RPBE//rev-vdW-DF2 predicts that decomposition of adsorbed IrCl(CO)3 to adsorbed IrCl(CO)2 and adsorbed CO on Ir(111) with 7.8 preadsorbed Si atoms per nm² (1.03 nm² cell) (remark: a bond is so stretched that an adsorbate may be little more than its pieces; it may split as it lands; the barrier may be far too high, as the path may not begin at the reactant's lowest pose; only an estimate, as no saddle converged) has an activation barrier from the adsorbed reactant of 0.61 eV.

r²SCAN+rVV10//rev-vdW-DF2 predicts that the reaction cyclo[C(CH3)N(CH3)SiH2N(CH3)]* → SiH2N(C(CH3)(NCH3))(CH3)* on Ni/Si-terminated NiSi(010) (axes b < a < c) (remark: the same calculation in rev-vdW-DF2 missed its lab check) has an activation barrier from the adsorbed reactant of 0.51 eV.

rev-vdW-DF2 predicts that bond scission in SiCl2I2* yielding SiClI2* + Cl* on Si-terminated HfSi(210) (axes chosen so that b < c < a) (remark: this method missed its lab check; a pose with a barely broken bond is lower; it probably has a faster way to split) has an activation barrier from the adsorbed reactant of 0.15 eV.

optB88-vdW//rev-vdW-DF2 gives the reaction Rh(EtCp)(chd)* → Rh(EtCp)* + chd* on Rh(111) precovered with 5.7 NH per nm² (1.57 nm² cell, chd: 1,3-cyclohexadiene) (remark: the same calculation in rev-vdW-DF2 missed its lab check on clean surfaces' barriers; the path may rise further; a lower path may have been missed; only an estimate, as no saddle converged) an activation barrier from the adsorbed reactant of 1.58 eV and an energy of the transition state relative to the gas-phase reactant of 0.36 eV.

RPBE//rev-vdW-DF2 gives the reaction Mo((CH3)3CN)2(N(CH3)2)2* → Mo((CH3)3CN)2(N(CH3)2)* + N(CH3)2* on Mo(321) precovered with 1.8 (CH3)3CN per nm² (1.67 nm² cell) (remark: it may split as it lands; the reactant is unbound in this method, so this means little) an activation barrier from the adsorbed reactant of 1.81 eV.

r²SCAN+rVV10//rev-vdW-DF2 gives SiFI* → SiF* + I* on Co/Si-terminated CoSi2(110) (remark: the same calculation in rev-vdW-DF2 missed its lab check) an activation barrier from the adsorbed reactant of 0.27 eV.

RPBE//rev-vdW-DF2 predicts that the reaction Al(N(CH3)2)2Cl* → Al(N(CH3)2)2* + Cl* on Al/Ru-terminated RuAl(110) (remark: the top lies below the separated reactants or products) has an activation barrier from the adsorbed reactant of 0.50 eV and an energy of the transition state relative to the gas-phase reactant of -0.63 eV.

RPBE//rev-vdW-DF2 predicts that the reaction Ru(CH2CHCHCH2)(PhEt)* → Ru(CH2CHCHCH2)* + PhEt* on Ru(0001) precovered with 0.6 PhEt per nm² (1.59 nm² cell, PhEt: ethylbenzene) (remark: a bond is so stretched that an adsorbate may be little more than its pieces; the top lies below the separated reactants or products) has an activation barrier from the adsorbed reactant of -0.02 eV.